Relaxed structures from a DFT study of C on Sb's site at the Sb core of the 90° Shockley partial in GaSb (F-43m)

They can include metastable forms and reference structures, such as a clean host or a free molecule. Learned potentials proposed many of the starting structures, and made any amorphous part.

The defect in the dipole's cell (CGa288Sb287), relaxed in r2SCAN:
576
Lattice="21.2393 -21.3152 0.0118 23.7565 21.3152 -0.032 0 0 17.3492" pbc="T T T"
Sb 22.116 -18.208 0.009
Ga 24.593 -17.308 0.01
Sb 16.964 -14.654 0.006
Sb 24.486 -14.65 0.006
Ga 19.472 -13.758 0.011
Ga 26.954 -13.715 0.001
Sb 11.881 -11.098 0.02
Sb 19.44 -11.092 0.008
Sb 26.925 -11.074 -0.002
Ga 21.95 -10.207 0.006
Sb 29.437 -7.563 -0.007
Sb 21.985 -7.544 0.009
Ga 24.495 -6.657 0.005
Ga 31.927 -6.699 -0.009
Ga 9.304 -6.621 0.017
Ga 16.985 -6.643 0.001
Sb 9.21 -3.953 0.018
Sb 17.11 -3.98 -0.004
Sb 24.625 -3.995 0.007
Ga 4.132 -3.103 0.017
Ga 19.664 -3.102 0.003
Ga 27.141 -3.103 -0.004
Sb 20.015 -0.452 0.003
Ga 1.215 0.447 0.028
Sb 22.858 3.106 -0.002
Sb 15.519 3.24 0
Ga 25.383 4.01 -0.004
Ga 40.824 3.995 -0.021
Ga 17.995 4.071 0.003
Sb 33.097 6.601 0.027
Sb 18.062 6.707 0.006
Sb 25.502 6.668 -0.001
Ga 28.025 7.545 0.002
Ga 35.628 7.519 -0.007
Ga 20.55 7.572 -0.003
Sb 20.569 10.218 0.001
Sb 28.063 10.211 -0.001
Ga 15.577 11.147 -0.018
Ga 23.057 11.11 -0.006
Ga 30.581 11.095 0.012
Sb 15.522 13.805 -0.016
Sb 23.013 13.766 -0.011
Sb 30.554 13.767 -0.005
Ga 18.026 14.585 -0.004
Ga 25.506 14.655 -0.013
Sb 25.388 17.314 -0.021
Sb 3.761 -0.445 0.094
Ga 8.596 0.436 0.079
Ga 33.075 3.907 0.071
Ga 14.952 0.679 0.338
Sb 34.996 -0.832 0.588
Ga 12.66 0.669 1.338
Sb 37.603 -0.691 1.896
Sb 13.23 -3.857 2.006
Sb 11.879 3.162 2.023
Sb 30.627 -11.096 2.145
Ga 13.174 -6.548 2.096
Sb 28.378 -4.019 2.135
Ga 30.901 -3.17 2.135
Ga 15.864 -3.042 2.145
Sb 31.116 -0.51 2.109
Ga 26.291 0.456 2.092
Ga 42.484 0.46 2.123
Ga 36.937 3.831 2.141
Ga 7.03 4.057 2.121
Ga 14.291 4.159 2.132
Sb 36.885 6.549 2.147
Ga 9.417 7.593 2.1
Sb 21.583 17.291 2.111
Ga 24.066 18.188 2.129
Sb 23.751 20.851 2.149
Sb 18.376 -18.201 2.169
Ga 20.867 -17.298 2.177
Sb 20.747 -14.643 2.174
Sb 28.187 -14.619 2.153
Ga 15.652 -13.803 2.175
Ga 23.241 -13.755 2.171
Sb 15.65 -11.111 2.169
Sb 23.203 -11.097 2.169
Ga 33.125 -10.272 2.16
Ga 10.623 -10.165 2.193
Ga 18.173 -10.209 2.179
Ga 25.695 -10.2 2.17
Sb 33.122 -7.652 2.153
Sb 10.634 -7.465 2.181
Sb 18.214 -7.533 2.187
Sb 25.726 -7.547 2.169
Ga 20.742 -6.655 2.18
Ga 28.225 -6.672 2.157
Sb 35.531 -4.189 2.215
Sb 5.444 -3.969 2.194
Sb 20.875 -3.989 2.188
Ga 37.988 -3.308 2.157
Ga 23.407 -3.094 2.172
Ga 7.956 -3.023 2.23
Sb 16.414 -0.424 2.245
Sb 23.738 -0.443 2.153
Ga 5.073 0.457 2.247
Ga 18.907 0.456 2.205
Sb 4.592 3.102 2.169
Sb 19.149 3.114 2.174
Sb 26.64 3.105 2.153
Ga 21.648 4.004 2.17
Ga 29.214 3.959 2.157
Sb 29.298 6.637 2.162
Sb 21.763 6.66 2.168
Sb 14.349 6.771 2.167
Ga 31.842 7.501 2.207
Ga 16.834 7.612 2.16
Ga 24.263 7.561 2.168
Sb 24.302 10.222 2.167
Sb 31.868 10.198 2.181
Sb 16.825 10.254 2.156
Ga 19.321 11.094 2.168
Ga 26.808 11.114 2.166
Sb 19.277 13.736 2.165
Sb 26.781 13.779 2.16
Ga 21.747 14.64 2.155
Ga 29.291 14.679 2.167
Ga 35.605 -6.806 2.264
Sb 34.306 2.945 2.26
Sb 7.665 -0.358 2.413
Ga 33.595 0.35 2.529
Sb 12.668 -0.374 3.872
Ga 12.074 -2.972 4.227
Sb 41.21 -0.472 4.237
Ga 29.894 0.433 4.236
Ga 38.631 0.433 4.174
Ga 10.674 4.108 4.224
Sb 22.118 -18.206 4.345
Ga 24.596 -17.306 4.349
Sb 16.966 -14.658 4.339
Sb 24.476 -14.656 4.342
Ga 19.476 -13.763 4.341
Ga 26.956 -13.767 4.336
Sb 19.447 -11.1 4.34
Sb 26.906 -11.121 4.336
Ga 29.389 -10.253 4.32
Ga 14.393 -10.163 4.328
Ga 21.957 -10.213 4.338
Sb 21.997 -7.552 4.339
Sb 29.389 -7.622 4.329
Sb 14.412 -7.466 4.303
Ga 31.893 -6.858 4.326
Ga 24.503 -6.656 4.335
Sb 31.898 -4.243 4.324
Sb 24.65 -3.999 4.324
Ga 4.089 -3.121 4.343
Ga 27.17 -3.116 4.306
Sb 3.743 -0.458 4.347
Sb 27.404 -0.458 4.299
Ga 1.232 0.454 4.32
Sb 15.437 3.111 4.277
Sb 22.872 3.108 4.337
Sb 38.311 3.08 4.308
Sb 8.203 3.227 4.323
Ga 17.919 4.01 4.329
Ga 25.401 4.003 4.327
Ga 40.833 3.995 4.3
Sb 10.653 6.737 4.254
Sb 18.023 6.669 4.33
Sb 25.516 6.669 4.331
Ga 20.521 7.537 4.333
Ga 35.631 7.491 4.327
Ga 13.126 7.607 4.337
Ga 28.042 7.556 4.328
Sb 13.114 10.228 4.34
Sb 20.551 10.188 4.331
Sb 28.086 10.232 4.33
Ga 23.038 11.097 4.331
Ga 30.611 11.138 4.341
Sb 22.999 13.755 4.325
Sb 30.616 13.83 4.33
Ga 18.049 14.589 4.349
Ga 25.491 14.642 4.324
Sb 25.351 17.299 4.304
Ga 20.385 18.19 4.306
Sb 11.883 -11.118 4.351
Ga 16.96 -6.606 4.354
Ga 9.384 -6.502 4.359
Sb 39.195 -4.083 4.36
Sb 17.057 -3.931 4.366
Sb 9.404 -3.789 4.361
Ga 19.635 -3.079 4.356
Sb 19.996 -0.428 4.427
Ga 15.154 0.438 4.392
Ga 22.551 0.455 4.362
Sb 30.445 3.05 4.35
Ga 33.076 3.851 4.44
Sb 33.1 6.56 4.393
Ga 15.615 11.046 4.365
Sb 15.594 13.669 4.409
Ga 34.316 -3.312 4.465
Ga 8.781 0.658 4.686
Sb 33.828 -0.719 5.026
Ga 11.066 0.65 5.693
Sb 31.184 -0.676 6.252
Sb 37.673 -0.517 6.425
Ga 42.479 0.45 6.409
Sb 11.82 3.139 6.373
Ga 9.426 7.577 6.443
Sb 18.352 -18.209 6.509
Ga 20.85 -17.311 6.514
Sb 20.735 -14.652 6.515
Sb 28.184 -14.612 6.522
Ga 23.231 -13.767 6.514
Ga 15.701 -13.749 6.508
Sb 15.675 -11.076 6.493
Sb 23.19 -11.109 6.512
Sb 30.631 -11.102 6.488
Ga 10.624 -10.179 6.521
Ga 18.197 -10.196 6.507
Ga 25.681 -10.218 6.503
Ga 33.119 -10.248 6.524
Sb 25.707 -7.567 6.508
Sb 33.11 -7.624 6.533
Sb 10.633 -7.478 6.522
Sb 18.236 -7.531 6.503
Ga 20.762 -6.653 6.507
Ga 28.205 -6.711 6.503
Ga 13.168 -6.555 6.492
Sb 28.282 -4.068 6.505
Sb 5.403 -4.001 6.51
Sb 20.91 -3.993 6.504
Sb 13.217 -3.86 6.481
Ga 30.774 -3.275 6.482
Ga 37.954 -3.183 6.513
Ga 7.907 -3.051 6.506
Ga 23.452 -3.102 6.506
Sb 23.771 -0.451 6.518
Ga 26.285 0.466 6.497
Sb 4.588 3.114 6.509
Sb 19.118 3.117 6.509
Sb 26.629 3.113 6.504
Ga 14.304 4.012 6.464
Ga 21.636 3.993 6.499
Ga 29.183 3.992 6.495
Ga 37.037 3.972 6.521
Ga 7.039 4.067 6.52
Sb 36.949 6.644 6.499
Sb 14.327 6.661 6.487
Sb 21.752 6.654 6.504
Sb 29.287 6.658 6.505
Ga 16.813 7.539 6.513
Ga 24.257 7.55 6.497
Ga 31.832 7.513 6.537
Sb 16.834 10.179 6.536
Sb 24.292 10.212 6.5
Sb 31.864 10.204 6.513
Ga 19.322 11.057 6.505
Ga 26.8 11.096 6.497
Sb 19.293 13.7 6.502
Sb 26.765 13.761 6.493
Ga 21.754 14.641 6.497
Ga 29.273 14.653 6.491
Sb 21.636 17.299 6.486
Ga 24.108 18.2 6.486
Sb 23.788 20.865 6.459
Ga 35.597 -6.794 6.586
Sb 35.555 -4.168 6.644
Ga 15.814 -3.001 6.555
Sb 7.326 -0.432 6.613
Ga 4.843 0.451 6.556
Ga 18.678 0.469 6.583
Sb 34.52 3.036 6.632
Sb 16.075 -0.339 6.738
Ga 35.243 0.462 6.932
Sb 11.065 -0.408 8.207
Ga 38.902 0.427 8.548
Sb 14.446 -7.516 8.639
Ga 11.71 -3.004 8.552
Sb 27.584 -0.461 8.602
Sb 41.383 -0.474 8.619
Ga 30.178 0.433 8.552
Sb 30.484 3.079 8.641
Ga 10.688 4.09 8.559
Sb 10.645 6.717 8.611
Sb 22.111 -18.209 8.687
Ga 24.589 -17.31 8.686
Sb 24.483 -14.652 8.683
Sb 16.97 -14.642 8.684
Ga 19.479 -13.75 8.687
Ga 26.952 -13.718 8.678
Sb 11.883 -11.106 8.695
Sb 19.445 -11.086 8.684
Sb 26.921 -11.076 8.676
Ga 14.405 -10.197 8.667
Ga 21.956 -10.203 8.682
Ga 29.414 -10.208 8.658
Sb 29.437 -7.564 8.675
Sb 21.993 -7.54 8.683
Ga 24.505 -6.653 8.681
Ga 31.933 -6.708 8.706
Ga 9.302 -6.623 8.689
Ga 16.985 -6.643 8.674
Sb 31.986 -4.058 8.705
Sb 39.19 -4.11 8.661
Sb 9.205 -3.955 8.69
Sb 17.114 -3.98 8.667
Sb 24.656 -3.992 8.69
Ga 4.12 -3.106 8.699
Ga 19.669 -3.1 8.671
Ga 27.184 -3.106 8.696
Sb 20.017 -0.449 8.674
Ga 1.211 0.445 8.708
Ga 22.535 0.458 8.659
Sb 8.266 3.111 8.659
Sb 22.858 3.107 8.671
Sb 38.343 3.052 8.681
Sb 15.518 3.243 8.676
Ga 25.386 4.008 8.668
Ga 40.838 4.011 8.664
Ga 17.991 4.081 8.684
Sb 33.106 6.576 8.704
Sb 18.055 6.718 8.696
Sb 25.501 6.667 8.671
Ga 28.026 7.542 8.675
Ga 35.631 7.508 8.67
Ga 13.13 7.564 8.652
Ga 20.548 7.571 8.676
Sb 13.122 10.19 8.663
Sb 20.566 10.216 8.683
Sb 28.062 10.209 8.671
Ga 15.604 11.065 8.707
Ga 23.053 11.113 8.672
Ga 30.582 11.09 8.68
Sb 23.011 13.77 8.671
Sb 30.552 13.764 8.667
Ga 18.049 14.567 8.661
Ga 25.504 14.657 8.665
Sb 25.373 17.315 8.669
Ga 20.383 18.173 8.663
Sb 3.756 -0.447 8.773
Ga 8.592 0.432 8.754
Ga 33.09 3.871 8.76
Sb 15.571 13.698 8.756
Ga 34.485 -3.283 8.929
Ga 14.95 0.681 9.013
Sb 35.002 -0.697 9.374
Ga 12.659 0.668 10.014
Sb 37.637 -0.693 10.58
Sb 13.23 -3.858 10.677
Sb 11.878 3.161 10.701
Sb 28.189 -14.617 10.829
Ga 23.242 -13.754 10.849
Sb 15.65 -11.11 10.845
Sb 23.205 -11.096 10.847
Sb 30.632 -11.091 10.823
Ga 33.13 -10.265 10.838
Ga 25.697 -10.199 10.85
Sb 25.729 -7.545 10.848
Ga 28.228 -6.67 10.845
Ga 13.174 -6.549 10.768
Ga 23.407 -3.093 10.841
Ga 15.863 -3.042 10.815
Sb 31.143 -0.51 10.814
Sb 23.743 -0.442 10.826
Ga 26.299 0.456 10.77
Ga 42.489 0.462 10.819
Sb 4.593 3.103 10.844
Sb 19.149 3.114 10.848
Sb 26.642 3.105 10.826
Ga 21.649 4.004 10.844
Ga 29.215 3.959 10.838
Ga 7.031 4.059 10.796
Ga 14.29 4.158 10.81
Sb 36.885 6.55 10.833
Sb 29.299 6.636 10.836
Sb 21.763 6.661 10.844
Sb 14.349 6.77 10.849
Ga 9.419 7.597 10.775
Ga 24.263 7.561 10.84
Sb 24.302 10.222 10.84
Sb 31.868 10.198 10.849
Ga 26.808 11.114 10.838
Sb 26.781 13.779 10.836
Ga 21.746 14.641 10.842
Ga 29.291 14.678 10.84
Ga 24.066 18.188 10.841
Sb 23.755 20.852 10.835
Sb 18.378 -18.199 10.855
Ga 20.868 -17.296 10.857
Sb 20.748 -14.642 10.851
Ga 15.652 -13.802 10.854
Ga 10.623 -10.165 10.865
Ga 18.174 -10.208 10.854
Sb 33.129 -7.644 10.861
Sb 10.634 -7.465 10.853
Sb 18.214 -7.533 10.86
Ga 20.743 -6.654 10.851
Sb 5.444 -3.969 10.869
Sb 20.876 -3.988 10.857
Sb 28.386 -4.016 10.873
Ga 37.985 -3.319 10.863
Ga 30.91 -3.169 10.93
Ga 7.956 -3.023 10.904
Sb 16.413 -0.424 10.917
Ga 5.073 0.458 10.922
Ga 18.906 0.456 10.876
Ga 36.93 3.832 10.856
Ga 31.843 7.501 10.875
Ga 16.834 7.611 10.868
Sb 16.827 10.253 10.902
Ga 19.32 11.096 10.852
Sb 19.275 13.738 10.853
Sb 21.582 17.292 10.864
Ga 35.609 -6.781 10.98
Sb 34.297 2.948 10.99
Sb 7.665 -0.358 11.089
Sb 35.536 -4.163 11.195
Ga 33.599 0.351 11.364
Sb 12.67 -0.375 12.546
Ga 12.077 -2.972 12.9
Sb 41.188 -0.47 12.921
Ga 29.9 0.432 12.929
Ga 38.593 0.388 12.903
Ga 10.676 4.117 12.901
Sb 10.658 6.749 12.931
Sb 22.125 -18.204 13.023
Ga 24.602 -17.303 13.025
Sb 16.961 -14.664 13.016
Sb 24.48 -14.653 13.018
Ga 19.472 -13.768 13.017
Ga 26.96 -13.762 13.013
Sb 11.882 -11.109 13.027
Sb 19.443 -11.103 13.016
Sb 26.914 -11.117 13.014
Ga 14.393 -10.159 13.003
Ga 21.952 -10.216 13.014
Ga 29.397 -10.245 13
Sb 21.99 -7.554 13.013
Sb 29.393 -7.617 13.011
Sb 14.412 -7.463 12.977
Ga 31.89 -6.843 13.039
Ga 24.495 -6.657 13.011
Ga 16.959 -6.605 13.026
Ga 9.386 -6.501 13.031
Sb 24.623 -4 13.005
Sb 17.053 -3.931 13.037
Sb 9.408 -3.788 13.033
Ga 4.101 -3.117 13.026
Ga 19.63 -3.08 13.023
Ga 27.132 -3.112 13.002
Sb 3.749 -0.455 13.027
Sb 27.404 -0.456 12.981
Ga 1.238 0.456 13.001
Ga 22.548 0.455 13.032
Sb 15.438 3.109 12.953
Sb 22.872 3.107 13.009
Sb 30.44 3.054 13.035
Sb 38.306 3.052 13.009
Sb 8.206 3.233 12.998
Ga 17.923 4 13.009
Ga 25.4 4.005 12.999
Ga 40.822 3.986 12.983
Sb 18.031 6.657 13.019
Sb 25.517 6.671 13.003
Ga 20.524 7.54 13.011
Ga 35.629 7.504 13.006
Ga 13.131 7.621 13.016
Ga 28.042 7.558 13
Sb 13.121 10.245 13.021
Sb 20.554 10.191 13.012
Sb 28.088 10.233 13.002
Ga 23.042 11.094 13.009
Ga 30.611 11.14 13.01
Sb 23.001 13.75 13.007
Sb 30.618 13.831 13.002
Ga 18.02 14.61 13.016
Ga 25.492 14.64 13.002
Sb 25.366 17.298 12.995
Ga 20.297 18.189 13.04
Sb 32.037 -4.238 13.083
Sb 39.079 -4.071 13.131
Sb 19.995 -0.431 13.096
Ga 15.156 0.436 13.067
Ga 33.058 3.895 13.134
Sb 33.092 6.591 13.074
Ga 15.591 11.14 13.088
Sb 15.54 13.787 13.189
Ga 8.784 0.664 13.36
Ga 34.53 -3.503 13.698
Sb 33.851 -0.82 13.837
Ga 11.069 0.653 14.367
Sb 31.162 -0.714 14.943
Sb 11.822 3.143 15.047
Sb 37.553 -0.636 15.091
Ga 42.472 0.447 15.083
Ga 14.306 4.014 15.138
Ga 9.449 7.621 15.118
Sb 23.783 20.867 15.134
Sb 18.356 -18.212 15.183
Ga 20.852 -17.311 15.188
Sb 20.734 -14.654 15.19
Sb 28.205 -14.588 15.196
Ga 23.23 -13.768 15.188
Ga 15.702 -13.743 15.183
Sb 15.674 -11.071 15.168
Sb 23.186 -11.111 15.187
Sb 30.677 -11.047 15.163
Ga 10.623 -10.17 15.196
Ga 18.195 -10.195 15.182
Ga 25.677 -10.222 15.177
Ga 33.173 -10.154 15.197
Sb 25.695 -7.574 15.182
Sb 10.634 -7.472 15.196
Sb 18.232 -7.531 15.178
Sb 33.224 -7.508 15.205
Ga 20.757 -6.654 15.181
Ga 28.189 -6.72 15.178
Ga 13.17 -6.552 15.167
Sb 28.256 -4.08 15.178
Sb 5.418 -4.001 15.184
Sb 20.89 -3.994 15.178
Sb 13.218 -3.858 15.156
Ga 37.442 -3.402 15.21
Ga 30.749 -3.317 15.16
Ga 23.422 -3.1 15.179
Ga 7.918 -3.048 15.181
Ga 15.815 -3.003 15.229
Sb 23.761 -0.451 15.19
Ga 4.853 0.46 15.231
Ga 26.271 0.474 15.168
Sb 4.601 3.126 15.184
Sb 19.125 3.104 15.183
Sb 26.623 3.119 15.178
Ga 21.639 3.991 15.173
Ga 29.175 4 15.172
Ga 37.032 3.991 15.196
Ga 7.052 4.087 15.194
Sb 14.329 6.664 15.16
Sb 21.757 6.652 15.178
Sb 29.283 6.666 15.18
Sb 36.95 6.658 15.174
Ga 16.811 7.55 15.187
Ga 24.261 7.547 15.172
Ga 31.821 7.538 15.214
Sb 16.833 10.195 15.209
Sb 24.298 10.209 15.174
Sb 31.86 10.222 15.189
Ga 19.32 11.076 15.18
Ga 26.805 11.095 15.172
Sb 19.272 13.718 15.176
Sb 26.771 13.759 15.167
Ga 21.74 14.635 15.171
Ga 29.278 14.652 15.165
Sb 21.627 17.293 15.161
Ga 24.101 18.203 15.161
Ga 35.592 -6.209 15.28
C 35.569 -4.161 15.321
Sb 7.332 -0.43 15.288
Ga 18.68 0.46 15.257
Sb 34.511 3.084 15.305
Sb 16.077 -0.342 15.412
Ga 35.216 0.53 15.637
Sb 11.067 -0.407 16.88
Ga 34.708 -3.502 17.062
Ga 11.714 -3.002 17.228
Ga 30.153 0.431 17.203
Ga 38.85 0.359 17.169
Ga 10.69 4.097 17.232
Ga 14.404 -10.194 17.342
Ga 29.419 -10.203 17.327
Sb 14.446 -7.514 17.314
Sb 32.094 -4.06 17.302
Sb 39.08 -4.105 17.257
Sb 27.561 -0.46 17.27
Sb 41.353 -0.476 17.28
Ga 22.531 0.458 17.335
Sb 38.337 3.011 17.325
Sb 8.269 3.116 17.333
Sb 30.477 3.079 17.309
Sb 10.649 6.726 17.283
Ga 13.133 7.575 17.321
Sb 13.123 10.204 17.33
Ga 20.297 18.173 17.28
